Crystal	Symmetry	System	Theory	Result
Cu	Fm-3m	Si-H pair (Si on Cu's site and interstitial H), 108-site supercell, 3.99 Å apart, sharing 1 host neighbour, H beside 6 Cu	r2SCAN	change in the relaxation volume on pairing -0.2 Å³; largest displacement of a host atom 0.06 Å; Bader charge of Si 0.11 e; shortest Si-Cu distance 2.50 Å; displacement of Si off the lattice site 0.02 Å; Bader charge of H -0.28 e
Al	Fm-3m, #225	substitutional-interstitial Si-O pair (Si on the Al site), 108-site supercell, pair separation 4.41 Å, 1 common host neighbor, O coordinated by 4 Al	r2SCAN	change in the relaxation volume on pairing 0.2 Å³; largest displacement of a host atom 0.16 Å; Bader charge of Si -1.65 e; shortest Si-Al distance 2.73 Å; displacement of Si off the lattice site 0.06 Å; Bader charge of O -1.86 e